Computed values

| compound | symmetry | system | observed | functional | remark | calculated bandgap energy [eV] |
|---|---|---|---|---|---|---|
| Ni-Au compound Ni4Au | R-3m | external pressure of 4 GPa | - | HSEsol | doubtful: the cell isn't fully relaxed | 0.00 |
| Li3SbS4 | P-43m | - | - | PBEsol | - | 1.11 |
| Cs2SrSn2Se2S2 | C2/m | - | - | DD-PBE0 | - | 1.93 |
| Co-Au-Bi compound CoAuBi3 | P21/m | (001) in-plane biaxial strain of +2% | - | rev-vdW-DF2 | - | 0.00 |
| HfSiC2 | P63mc | - | - | HSE06 | - | 1.82 |
| HfSnSe4 (hafnium tin selenide) | P2/m | - | - | rVV10 | - | 0.00 |
| In2GaAl2N5 (indium gallium aluminum nitride) | R3m | uniaxial strain ε = +2% along [1-100] | - | r²SCAN+SOC | - | 1.15 |
| Hf2S (hafnium sulfide) | P63/mmc | (10-10) in-plane biaxial strain of +2.4% | - | r2SCAN | - | 0.00 |
| MgInAlSe4 (magnesium indium aluminum selenide) | I-4 | - | - | HSE06 | - | 2.82 |
| Au4H4SeS3 | Cm | - | - | HSE06+D3(BJ) | - | 2.46 |
| Mg9InSi2 | P4/mmm | - | - | r2SCAN | - | 0.00 |
| Nb3Cu2 | I4/mmm | - | - | HSE06 | - | 0.00 |
| CaZrO3 (calcium zirconium oxide) | R3c | - | - | LAK | - | 5.11 |
| Na3AlP2 (sodium aluminum phosphide) | Ibam | - | - | HSE06 | - | 2.19 |
| Y2CSe | P63/mmc | - | - | r2SCAN | - | 0.22 |
| Cu2ZnIn2Se5 (copper zinc indium selenide) | Cm | keeping the Cu2CdIn2Se5 lattice | - | SCAN0 | - | 1.39 |
| In3BP4 | Pmm2 | keeping the Ga3BP4 lattice | - | HSE06 | - | 0.66 |
| Ba2ScVO6 (barium scandium vanadium oxide) | Fm-3m | - | - | HSE06 | - | 2.75 |
| Sc-Nb-V compound ScNbV4 | F-43m | - | - | MS2 | - | 0.00 |
| AgCu2SbO4 | I-42m | - | - | B1WC | doubtful | 0.40 |
| CaAlAsO | P63mc | - | - | HSE06 | - | 2.88 |
| Sn2Pt2S7Te | Cm | - | - | HSE06 | - | 1.12 |
| Au3PS4 | Pmn21 | - | - | HSE06 | - | 2.09 |
| rock-salt PbSe | Fm-3m | +2.4% biaxial strain in the (110) plane | unstrained PbSe (rocksalt, Fm-3m): band gap 0.26 eV (direct) | r2SCAN | - | 0.55 |
| V2CuAl | P4/mmm | - | - | LDA (VWN) | - | 0.00 |
| Ti-Nb-Ru-Ga compound TiNbRu3Ga | Amm2 | uniaxial strain ε = +1.5% along [001] | - | HSE06 | - | 0.00 |
| rutile GeO2 | - | uniaxial strain ε = +0.8% along [110] | unstrained GeO2 (rutile, P42/mnm): band gap 4.6 eV | GLLB-SC | - | 3.52 |
| Ca2Cu2Ge2C | C2/m | - | - | HSE12s | - | 0.00 |
| Ta2TiN3 (tantalum titanium nitride) | Cm | - | - | PBEsol | - | 0.00 |
| Al2CO | I-42d | - | - | DD-r²SCANH | - | 3.38 |
| Cu6InSb (copper indium antimonide) | P-6m2 | - | - | HSE06 | - | 0.00 |
| antiferroelectric KCN | - | - | - | optB88-vdW | - | 5.08 |